First-principles data

transition-state theory on rev-vdW-DF2//r²SCAN+rVV10 (no better than guessing on published processes) run on clean TiN(100) vs. a-SiO2 with 4.1 OH/nm², initial uptake of RuO4 after the inhibitor 1,2,4-triazole (100 Pa; a layer with a one-molecule gap in each cell wherever it stays), p_precursor = 10 Pa (remark: this method missed its lab check on sticking probabilities; first steps on ideal surfaces, not a film's selectivity; one patch of a glass that a learned potential made; the limits are for a further step that takes 1 s or no time; the slab has a lower form; this approach missed its lab check on selectivity; uptake on TiN(100) may be too high) finished: lower limit of log10(uptake rate on TiN(100) / uptake rate on SiO2) at 150 °C = 12.2, lower limit of log10(uptake rate on TiN(100) / uptake rate on SiO2) at 250 °C = 10.7, lower limit of log10(uptake rate on TiN(100) / uptake rate on SiO2) at 350 °C = 9.6, upper bound on log10(r_TiN(100)/r_SiO2) at 150 °C = 24.7, upper bound on log10(r_TiN(100)/r_SiO2) at 250 °C = 23.1, upper bound on log10(r_TiN(100)/r_SiO2) at 350 °C = 21.9